Simulation summary

a free-standing (111) film of 5 cation layers cut from polar orthorhombic (Pca21) HfO2, polar axis c, with 2 × (O replaced by NH) on each face per 45 Å² cell | r²SCAN+rVV10 (remark: not checked against measurements) | energy of the crystal that it was cut from relative to the bulk monoclinic (P21/c) phase 44.8 meV per cation
freestanding ZrO2 membrane with (111) faces and 10 cation layers, derived from the polar oIII polymorph (Pca2_1), polar axis along c, clean surfaces | r²SCAN on r²SCAN+rVV10 geometries (remark: not checked against measurements) | energy of the crystal that it was cut from relative to the bulk monoclinic (P21/c) phase 50.0 meV per cation | vacuum level at the polarization's positive face minus that at its negative face -3.30 eV
freestanding Hf0.5Zr0.5O2 membrane with (111) faces and 5 cation layers, derived from the polar oIII polymorph (Pca2_1), polar axis c, Hf and Zr in alternate planes, with 1 × (3 O replaced by 2 N) on each face per 45 Å² cell | r²SCAN+rVV10 (remark: not checked against measurements) | energy of the crystal that it was cut from relative to the bulk monoclinic (P21/c) phase 38.7 meV per cation | vacuum level at the polarization's positive face minus that at its negative face -1.29 eV | change in ionisation energy from the bare film (from the bulk band edge, mean of both faces) -0.75 eV